DFT results

alpha-pentalithium aluminate, V(Li) defect, 8c site (0.14, 0.1, 0.39) by r2SCAN with HSE06 band edges (remark: further charges may be stable) => (-1/0) defect level above the top of the valence band 1.96 eV, (-1/0) defect level below the bottom of the conduction band 4.67 eV
gallium vanadate (GaVO4) (Cmcm), v(V) defect by r2SCAN with HSE06 band edges (remark: further charges may be stable) => (-3/-2) defect level above the top of the valence band 4.33 eV, (-3/-2) defect level below the bottom of the conduction band 0.43 eV